- amorphous gallium zinc oxide with an atomic Ga:Zn ratio of 5:1, O atom (bonded to 2 Ga and 1 Zn; 2.74 Å from the defect) at interstitial H (charge -1; as a hydroxyl; nearest metals Ga at 2.5 Å, Ga at 2.5 Å, Ga at 2.5 Å, Zn at 2.6 Å and Ga at 3.2 Å): r2SCAN meta-GGA (remark: not checked against measurements; a learned potential made the glass; metals trap two of the electrons; without the cell's charged background, about 0.2 eV higher per unit of positive charge; with the core hole its sign may differ) initial-state O 1s core-level shift (CLS) from the mean O binding energy in the defect-free film -0.40 eV, O 1s binding energy shift in the initial-state approximation, relative to the same atom without the defect -0.04 eV
- amorphous gallium zinc oxide with an atomic Ga:Zn ratio of 1:1, O atom (bonded to 1 Ga and 2 Zn; 3.68 Å from the defect) at an O vacancy holding one H (charge -1; as H on metal; the missing O was bonded to 1 Ga and 3 Zn; nearest metals Zn at 1.7 Å, Ga at 1.7 Å, Zn at 1.8 Å, Zn at 2.1 Å and Zn at 3.7 Å): r2SCAN meta-GGA (remark: not checked against measurements; a learned potential made the glass; it may ionize in a larger cell; metals trap two of the electrons; without the cell's charged background, about 0.2 eV higher per unit of positive charge; with the core hole its sign may differ) initial-state O 1s core-level shift (CLS) from the mean O binding energy in the defect-free film -0.53 eV, O 1s binding energy shift in the initial-state approximation, relative to the same atom without the defect 0.00 eV
- amorphous InGaZnO_x (In/Ga/Zn molar ratio 1/4/1), O atom (neighbours Ga at 1.87 Å (which has 4 O), Ga at 1.89 Å (5 O), Ga at 2.14 Å (6 O)), non-defective cell, melt-quench realization 6: r2SCAN meta-GGA (remark: not checked against measurements; a learned potential made the glass) initial-state O 1s core-level shift (CLS) from the mean O binding energy in the defect-free film -0.35 eV
- amorphous InGaZnO_x (In/Ga/Zn molar ratio 1/1/2), O atom (bonded to 1 In, 1 Ga and 2 Zn; 3.74 Å from the defect) at an O vacancy (charge +2; the missing O was bonded to 1 Ga and 3 Zn; nearest metals Zn at 2.1 Å, Zn at 2.3 Å, Ga at 2.9 Å, Zn at 2.9 Å and Zn at 3.4 Å): r2SCAN meta-GGA (remark: not checked against measurements; a learned potential made the glass; without the cell's charged background, about 0.2 eV higher per unit of positive charge; with the core hole its sign may differ) initial-state O 1s core-level shift (CLS) from the mean O binding energy in the defect-free film 0.18 eV, O 1s binding energy shift in the initial-state approximation, relative to the same atom without the defect 0.10 eV
- amorphous indium gallium oxide with an atomic In:Ga ratio of 3:1, O atom (bonded to 3 In; 3.92 Å from the defect) at an O vacancy with one H 3.2 Å away (charge -1; as H on metal; the missing O was bonded to 4 In; the metals nearest to the vacant site are In at 1.8 Å, In at 1.8 Å, In at 2.4 Å, In at 3.8 Å and In at 3.8 Å): r2SCAN meta-GGA (remark: not checked against measurements; a learned potential made the glass; metals trap two of the electrons, and in HSE06 such forms are almost never as stable as charge +1; without the cell's charged background, about 0.2 eV higher per unit of positive charge; with the core hole its sign may differ) initial-state O 1s core-level shift (CLS) from the mean O binding energy in the defect-free film -0.68 eV, O 1s binding energy shift in the initial-state approximation, relative to the same atom without the defect -0.70 eV
- amorphous InGaZnO_x (In/Ga/Zn molar ratio 2/1/2), O atom (bonded to 3 In and 1 Zn; 3.51 Å from the defect) at an O vacancy holding two H (charge +2; as one H on metal and a hydroxyl; the missing O was bonded to 3 In and 1 Zn; nearest metals Zn at 1.9 Å, In at 2.1 Å, In at 2.2 Å, Ga at 3.7 Å and In at 3.8 Å): r2SCAN meta-GGA (remark: not checked against measurements; a learned potential made the glass; without the cell's charged background, about 0.2 eV higher per unit of positive charge; with the core hole its sign may differ) initial-state O 1s core-level shift (CLS) from the mean O binding energy in the defect-free film 0.18 eV, O 1s binding energy shift in the initial-state approximation, relative to the same atom without the defect 0.09 eV
- amorphous gallium zinc oxide with an atomic Ga:Zn ratio of 1:5, O atom (bonded to 4 Zn; to 3 Zn without the defect; 3.35 Å from the defect) at interstitial H (charge -1; as a hydroxyl; nearest metals Zn at 2.4 Å, Zn at 2.5 Å, Zn at 2.5 Å, Zn at 2.8 Å and Zn at 3.1 Å): r2SCAN meta-GGA (remark: not checked against measurements; a learned potential made the glass; it may ionize in a larger cell; metals trap two of the electrons, and in HSE06 such forms are almost never as stable as charge +1; without the cell's charged background, about 0.2 eV higher per unit of positive charge; with the core hole its sign may differ) initial-state O 1s core-level shift (CLS) from the mean O binding energy in the defect-free film -0.50 eV, O 1s binding energy shift in the initial-state approximation, relative to the same atom without the defect -0.01 eV
- amorphous InGaZnO_x (In/Ga/Zn molar ratio 4/1/1), O atom (bonded to 4 In; 2.66 Å from the defect) at an O vacancy holding two H (charge 0; as two H on metals; the missing O was bonded to 3 In; nearest metals In at 2.1 Å, In at 2.2 Å, In at 2.2 Å, In at 3.0 Å and In at 3.4 Å): r2SCAN meta-GGA (remark: not checked against measurements; a learned potential made the glass; with the core hole its sign may differ) initial-state O 1s core-level shift (CLS) from the mean O binding energy in the defect-free film -0.05 eV, O 1s binding energy shift in the initial-state approximation, relative to the same atom without the defect -0.20 eV
- amorphous gallium zinc oxide with an atomic Ga:Zn ratio of 1:2, O atom (bonded to 1 Ga and 2 Zn; 2.93 Å from the defect) at an O vacancy holding one H (charge +1; as H on metal; the missing O was bonded to 1 Ga and 2 Zn; nearest metals Ga at 1.8 Å, Zn at 1.9 Å, Zn at 2.4 Å, Zn at 3.3 Å and Zn at 3.4 Å): r2SCAN meta-GGA (remark: not checked against measurements; a learned potential made the glass; without the cell's charged background, about 0.2 eV higher per unit of positive charge; with the core hole its sign may differ) initial-state O 1s core-level shift (CLS) from the mean O binding energy in the defect-free film -0.43 eV, O 1s binding energy shift in the initial-state approximation, relative to the same atom without the defect 0.18 eV
- amorphous Ga-Zn oxide (Ga:Zn = 2:1), O atom (bonded to 2 Ga and 1 Zn; 2.79 Å from the defect) at an O vacancy holding one H (charge -1; as H on metal; the missing O was bonded to 2 Ga and 2 Zn; nearest metals Ga at 1.6 Å, Ga at 2.1 Å, Zn at 2.4 Å, Zn at 3.3 Å and Zn at 3.4 Å): r2SCAN meta-GGA (remark: not checked against measurements; a learned potential made the glass; metals trap two of the electrons; includes a lasting rearrangement of the glass; without the cell's charged background, about 0.2 eV higher per unit of positive charge; with the core hole its sign may differ) initial-state O 1s core-level shift (CLS) from the mean O binding energy in the defect-free film 0.26 eV, O 1s binding energy shift in the initial-state approximation, relative to the same atom without the defect 0.00 eV
- amorphous indium gallium oxide with an atomic In:Ga ratio of 1:2, O atom (neighbours Ga at 1.87 Å (which has 5 O), Ga at 2.06 Å (5 O), In at 2.24 Å (5 O), In at 2.51 Å (6 O)), non-defective cell, melt-quench realization 5: r2SCAN meta-GGA (remark: not checked against measurements; a learned potential made the glass) initial-state O 1s core-level shift (CLS) from the mean O binding energy in the defect-free film -0.19 eV
- amorphous In-Zn oxide (In:Zn = 1:2), O atom (bonded to 4 Zn; 3.22 Å from the defect) at interstitial H (charge -1; as a hydroxyl; nearest metals Zn at 2.5 Å, Zn at 2.5 Å, In at 2.7 Å, In at 2.9 Å and Zn at 3.0 Å): r2SCAN meta-GGA (remark: not checked against measurements; a learned potential made the glass; it may ionize in a larger cell; metals trap two of the electrons, and in HSE06 such forms are almost never as stable as charge +1; includes a lasting rearrangement of the glass; without the cell's charged background, about 0.2 eV higher per unit of positive charge; with the core hole its sign may differ) initial-state O 1s core-level shift (CLS) from the mean O binding energy in the defect-free film -0.43 eV, O 1s binding energy shift in the initial-state approximation, relative to the same atom without the defect -0.59 eV
- amorphous indium gallium oxide with an atomic In:Ga ratio of 2:1, O atom (bonded to 2 In and 1 Ga; 2.66 Å from the defect) at an O vacancy holding two H (charge 0; as two H on metals; the missing O was bonded to 4 In; nearest metals In at 2.2 Å, In at 2.2 Å, In at 2.3 Å, In at 2.4 Å and Ga at 3.7 Å): r2SCAN meta-GGA (remark: not checked against measurements; a learned potential made the glass; with the core hole its sign may differ) initial-state O 1s core-level shift (CLS) from the mean O binding energy in the defect-free film -0.11 eV, O 1s binding energy shift in the initial-state approximation, relative to the same atom without the defect -0.01 eV
- amorphous InGaZnO_x (In/Ga/Zn molar ratio 1/2/1), O atom (bonded to 2 In and 1 Zn; 2.78 Å from the defect) at an O vacancy (charge +2; the missing O was bonded to 2 Ga and 2 Zn; nearest metals Ga at 2.1 Å, Zn at 2.2 Å, Zn at 2.5 Å, Ga at 2.6 Å and Ga at 3.4 Å): r2SCAN meta-GGA (remark: not checked against measurements; a learned potential made the glass; without the cell's charged background, about 0.2 eV higher per unit of positive charge; with the core hole its sign may differ) initial-state O 1s core-level shift (CLS) from the mean O binding energy in the defect-free film -0.14 eV, O 1s binding energy shift in the initial-state approximation, relative to the same atom without the defect 0.29 eV
- amorphous indium zinc oxide with an atomic In:Zn ratio of 5:1, O atom (bonded to 4 In; 3.32 Å from the defect) at interstitial H (charge -1; as H on metal; nearest metals In at 1.8 Å, In at 2.1 Å, In at 2.8 Å, In at 3.1 Å and In at 3.2 Å): r2SCAN meta-GGA (remark: not checked against measurements; a learned potential made the glass; usually not the lowest form at this charge; without the cell's charged background, about 0.2 eV higher per unit of positive charge; with the core hole its sign may differ) initial-state O 1s core-level shift (CLS) from the mean O binding energy in the defect-free film 0.06 eV, O 1s binding energy shift in the initial-state approximation, relative to the same atom without the defect -0.08 eV
- amorphous indium zinc oxide with an atomic In:Zn ratio of 2:1, O atom (bonded to 4 In; 2.93 Å from the defect) at an O vacancy holding one H (charge -1; as H on metal; the missing O was bonded to 3 In; nearest metals In at 1.7 Å, In at 2.3 Å, In at 2.5 Å, In at 3.0 Å and In at 3.0 Å): r2SCAN meta-GGA (remark: not checked against measurements; a learned potential made the glass; the structure isn't a minimum in HSE06; it may ionize in a larger cell; metals trap two of the electrons, and in HSE06 such forms are almost never as stable as charge +1; without the cell's charged background, about 0.2 eV higher per unit of positive charge; with the core hole its sign may differ) initial-state O 1s core-level shift (CLS) from the mean O binding energy in the defect-free film 0.05 eV, O 1s binding energy shift in the initial-state approximation, relative to the same atom without the defect -0.09 eV
- amorphous InGaZnO$_4$ quenched at 270 K/ps, O atom (bonded to 1 Ga and 2 Zn; 3.28 Å from the defect) at an O vacancy with one H 3.5 Å away (charge -1; as H on metal; the missing O was bonded to 1 In and 3 Zn; the metals nearest to the vacant site are In at 1.6 Å, In at 1.8 Å, Zn at 2.0 Å, Zn at 3.6 Å and In at 3.9 Å): r2SCAN meta-GGA (remark: not checked against measurements; a learned potential made the glass; metals trap two of the electrons, and in HSE06 such forms are almost never as stable as charge +1; includes a lasting rearrangement of the glass; without the cell's charged background, about 0.2 eV higher per unit of positive charge; with the core hole its sign may differ) initial-state O 1s core-level shift (CLS) from the mean O binding energy in the defect-free film -0.19 eV, O 1s binding energy shift in the initial-state approximation, relative to the same atom without the defect -0.06 eV
- amorphous In-Zn oxide (In:Zn = 1:3), O atom (bonded to 1 In and 3 Zn; 2.97 Å from the defect) at an O vacancy (charge +2; the missing O was bonded to 2 In and 2 Zn; nearest metals Zn at 2.1 Å, Zn at 2.5 Å, In at 2.5 Å, Zn at 2.9 Å and In at 2.9 Å): r2SCAN meta-GGA (remark: not checked against measurements; a learned potential made the glass; includes a lasting rearrangement of the glass; without the cell's charged background, about 0.2 eV higher per unit of positive charge; with the core hole its sign may differ) initial-state O 1s core-level shift (CLS) from the mean O binding energy in the defect-free film 0.66 eV, O 1s binding energy shift in the initial-state approximation, relative to the same atom without the defect 0.23 eV
- amorphous In-Ga-Zn oxide (In:Ga:Zn = 3:1:1), O atom (bonded to 3 In; to 3 In and 1 Ga without the defect; 2.77 Å from the defect) at an O vacancy holding one H (charge +1; as H on metal; the missing O was bonded to 4 In; nearest metals In at 2.1 Å, In at 2.2 Å, In at 2.6 Å, In at 2.6 Å and In at 3.7 Å): r2SCAN meta-GGA (remark: not checked against measurements; a learned potential made the glass; without the cell's charged background, about 0.2 eV higher per unit of positive charge; with the core hole its sign may differ) initial-state O 1s core-level shift (CLS) from the mean O binding energy in the defect-free film 0.17 eV, O 1s binding energy shift in the initial-state approximation, relative to the same atom without the defect 0.02 eV
- amorphous InGaZnO_x (In/Ga/Zn molar ratio 5/1/6), O atom (neighbours Ga at 1.86 Å (which has 4 O), In at 2.13 Å (4 O), In at 2.19 Å (5 O); 1.49 Å from the defect) at an O vacancy (charge +2; the missing O was bonded to 2 In and 1 Ga; nearest metals Ga at 1.8 Å, In at 2.4 Å, In at 2.6 Å, Zn at 3.2 Å and In at 3.5 Å): r2SCAN meta-GGA (remark: not checked against measurements; a learned potential made the glass; without the cell's charged background, about 0.2 eV higher per unit of positive charge; with the core hole its sign may differ) initial-state O 1s core-level shift (CLS) from the mean O binding energy in the defect-free film 0.57 eV, O 1s binding energy shift in the initial-state approximation, relative to the same atom without the defect 0.59 eV
- amorphous InGaZnO_x (In/Ga/Zn molar ratio 2/1/3), O atom (bonded to 1 In, 1 Ga and 2 Zn; 3.41 Å from the defect) at an O vacancy (charge 0; the missing O was bonded to 2 In and 1 Zn; nearest metals Zn at 1.3 Å, In at 2.1 Å, In at 2.2 Å, Ga at 2.9 Å and Ga at 3.0 Å): r2SCAN meta-GGA (remark: not checked against measurements; a learned potential made the glass; with the core hole its sign may differ) initial-state O 1s core-level shift (CLS) from the mean O binding energy in the defect-free film 0.37 eV, O 1s binding energy shift in the initial-state approximation, relative to the same atom without the defect -0.20 eV
- amorphous In-Ga-Zn oxide (In:Ga:Zn = 2:3:1), O atom (bonded to 1 In, 2 Ga and 1 Zn; 3.79 Å from the defect) at interstitial H (charge -1; as H on metal; nearest metals In at 1.7 Å, In at 3.0 Å, Ga at 3.1 Å, Ga at 3.3 Å and Ga at 3.6 Å): r2SCAN meta-GGA (remark: not checked against measurements; a learned potential made the glass; usually not the lowest form at this charge; without the cell's charged background, about 0.2 eV higher per unit of positive charge; with the core hole its sign may differ) initial-state O 1s core-level shift (CLS) from the mean O binding energy in the defect-free film 1.05 eV, O 1s binding energy shift in the initial-state approximation, relative to the same atom without the defect -0.04 eV
- amorphous In-Ga-Zn oxide (In:Ga:Zn = 5:1:3), O atom (bonded to 2 In and 2 Zn; 3.72 Å from the defect) at an O vacancy holding one H (charge -1; as H on metal; the missing O was bonded to 2 In and 2 Zn; nearest metals Zn at 1.7 Å, Zn at 2.0 Å, In at 2.3 Å, In at 2.4 Å and Ga at 3.5 Å): r2SCAN meta-GGA (remark: not checked against measurements; a learned potential made the glass; it may ionize in a larger cell; metals trap two of the electrons, and in HSE06 such forms are almost never as stable as charge +1; without the cell's charged background, about 0.2 eV higher per unit of positive charge; with the core hole its sign may differ) initial-state O 1s core-level shift (CLS) from the mean O binding energy in the defect-free film -0.36 eV, O 1s binding energy shift in the initial-state approximation, relative to the same atom without the defect 0.03 eV
- amorphous indium zinc oxide with an atomic In:Zn ratio of 1:5, O atom (bonded to 4 Zn; 3.36 Å from the defect) at an O vacancy (charge +2; the missing O was bonded to 2 In and 2 Zn; nearest metals Zn at 2.0 Å, In at 2.4 Å, Zn at 2.6 Å, In at 2.9 Å and Zn at 3.3 Å): r2SCAN meta-GGA (remark: not checked against measurements; a learned potential made the glass; without the cell's charged background, about 0.2 eV higher per unit of positive charge; with the core hole its sign may differ) initial-state O 1s core-level shift (CLS) from the mean O binding energy in the defect-free film 0.36 eV, O 1s binding energy shift in the initial-state approximation, relative to the same atom without the defect 0.37 eV
- amorphous In-Ga oxide (In:Ga = 1:5), O atom (bonded to 3 Ga; 1.68 Å from the defect) at interstitial H (charge -1; as a hydroxyl; nearest metals Ga at 2.2 Å, In at 2.6 Å, Ga at 2.8 Å, Ga at 2.8 Å and Ga at 3.1 Å): r2SCAN meta-GGA (remark: not checked against measurements; a learned potential made the glass; metals trap two of the electrons, and in HSE06 such forms are almost never as stable as charge +1; includes a lasting rearrangement of the glass; without the cell's charged background, about 0.2 eV higher per unit of positive charge; with the core hole its sign may differ) initial-state O 1s core-level shift (CLS) from the mean O binding energy in the defect-free film -0.12 eV, O 1s binding energy shift in the initial-state approximation, relative to the same atom without the defect 0.30 eV
- amorphous InGaZnO_x (In/Ga/Zn molar ratio 2/1/1), O atom (bonded to 4 In; 2.73 Å from the defect) at an O vacancy holding two H (charge 0; as two H on metals; the missing O was bonded to 3 In; nearest metals In at 1.9 Å, In at 2.1 Å, In at 2.3 Å, In at 3.1 Å and Ga at 3.4 Å): r2SCAN meta-GGA (remark: not checked against measurements; a learned potential made the glass; with the core hole its sign may differ) initial-state O 1s core-level shift (CLS) from the mean O binding energy in the defect-free film -0.13 eV, O 1s binding energy shift in the initial-state approximation, relative to the same atom without the defect 0.11 eV
- amorphous In-Ga-Zn oxide (In:Ga:Zn = 1:3:6), O atom (bonded to 1 In, 1 Ga and 2 Zn; 2.38 Å from the defect) at an O vacancy with one H 2.9 Å away (charge -1; as H on metal; the missing O was bonded to 1 Ga and 3 Zn; the metals nearest to the vacant site are Zn at 1.7 Å, Ga at 1.7 Å, Zn at 1.7 Å, Zn at 2.6 Å and Zn at 2.9 Å): r2SCAN meta-GGA (remark: not checked against measurements; a learned potential made the glass; metals trap two of the electrons, and in HSE06 such forms are almost never as stable as charge +1; without the cell's charged background, about 0.2 eV higher per unit of positive charge; with the core hole its sign may differ) initial-state O 1s core-level shift (CLS) from the mean O binding energy in the defect-free film 0.64 eV, O 1s binding energy shift in the initial-state approximation, relative to the same atom without the defect -0.05 eV
- amorphous InGaZnO_x (In/Ga/Zn molar ratio 4/2/3), O atom (bonded to 3 In and 1 Zn; 3.06 Å from the defect) at an O vacancy (charge 0; the missing O was bonded to 2 In and 2 Zn; nearest metals Zn at 1.8 Å, In at 1.9 Å, Zn at 2.1 Å, In at 2.4 Å and Ga at 3.4 Å): r2SCAN meta-GGA (remark: not checked against measurements; a learned potential made the glass; with the core hole its sign may differ) initial-state O 1s core-level shift (CLS) from the mean O binding energy in the defect-free film -0.18 eV, O 1s binding energy shift in the initial-state approximation, relative to the same atom without the defect 0.36 eV
- amorphous InGaZnO_x (In/Ga/Zn molar ratio 10/1/1), O atom (bonded to 3 In and 1 Zn; 3.37 Å from the defect) at an O vacancy holding one H (charge +1; as H on metal; the missing O was bonded to 1 In, 1 Ga and 1 Zn; nearest metals Ga at 1.8 Å, Zn at 2.0 Å, In at 2.2 Å, In at 3.3 Å and In at 3.7 Å): r2SCAN meta-GGA (remark: not checked against measurements; a learned potential made the glass; the structure isn't a minimum in HSE06; without the cell's charged background, about 0.2 eV higher per unit of positive charge; with the core hole its sign may differ) initial-state O 1s core-level shift (CLS) from the mean O binding energy in the defect-free film 0.08 eV, O 1s binding energy shift in the initial-state approximation, relative to the same atom without the defect 0.01 eV
- amorphous indium gallium oxide with an atomic In:Ga ratio of 1:1, O atom (bonded to 2 In and 1 Ga; 3.83 Å from the defect) at an O vacancy (charge +2; the missing O was bonded to 1 In and 2 Ga; nearest metals In at 2.2 Å, Ga at 2.4 Å, Ga at 2.8 Å, In at 2.9 Å and In at 3.4 Å): r2SCAN meta-GGA (remark: not checked against measurements; a learned potential made the glass; includes a lasting rearrangement of the glass; without the cell's charged background, about 0.2 eV higher per unit of positive charge; with the core hole its sign may differ) initial-state O 1s core-level shift (CLS) from the mean O binding energy in the defect-free film -0.13 eV, O 1s binding energy shift in the initial-state approximation, relative to the same atom without the defect 0.04 eV
- amorphous InGaZnO_x (In/Ga/Zn molar ratio 1/1/4), O atom (bonded to 1 In and 3 Zn; 3.78 Å from the defect) at interstitial H (charge -1; as a hydroxyl; nearest metals Zn at 2.5 Å, Zn at 2.5 Å, Zn at 2.5 Å, Zn at 2.8 Å and Ga at 3.2 Å): r2SCAN meta-GGA (remark: not checked against measurements; a learned potential made the glass; it may ionize in a larger cell; metals trap two of the electrons, and in HSE06 such forms are almost never as stable as charge +1; without the cell's charged background, about 0.2 eV higher per unit of positive charge; with the core hole its sign may differ) initial-state O 1s core-level shift (CLS) from the mean O binding energy in the defect-free film 0.50 eV, O 1s binding energy shift in the initial-state approximation, relative to the same atom without the defect 0.10 eV
- amorphous InGaZnO_x (In/Ga/Zn molar ratio 3/2/1), O atom (bonded to 1 In and 2 Ga; to 2 In and 2 Ga without the defect; 2.97 Å from the defect) at an O vacancy holding one H (charge -1; as H on metal; the missing O was bonded to 1 In, 1 Ga and 1 Zn; nearest metals In at 1.9 Å, Ga at 2.0 Å, Zn at 2.4 Å, In at 2.5 Å and Ga at 3.0 Å): r2SCAN meta-GGA (remark: not checked against measurements; a learned potential made the glass; it may ionize in a larger cell; metals trap two of the electrons, and in HSE06 such forms are almost never as stable as charge +1; includes a lasting rearrangement of the glass; without the cell's charged background, about 0.2 eV higher per unit of positive charge; with the core hole its sign may differ) initial-state O 1s core-level shift (CLS) from the mean O binding energy in the defect-free film -0.16 eV, O 1s binding energy shift in the initial-state approximation, relative to the same atom without the defect -0.13 eV